CsBrF2 (space group P63/mmc) / WC / orientationally averaged effective hole mass (harmonic average): 3.507 m0
TlHBr2 (space group I4/mcm, No. 140) / PBEsol / GH: 7.19 GPa / VRH-averaged elastic modulus E: 19.08 GPa / C11: 31.24 GPa / C12: 18.98 GPa / C13: 13.84 GPa
Ga3B2SbN3As3 (space group P31m, No. 157), pressurized to 1.5 GPa / PBEsol+D3(BJ) / average DOS within approximately ±0.4 eV of the Fermi level: 0.214 states/eV per atom
YbLiS2 (space group R-3m, No. 166) / HSEsol (remark: 4f levels left out) / computed Eg: 2.74 eV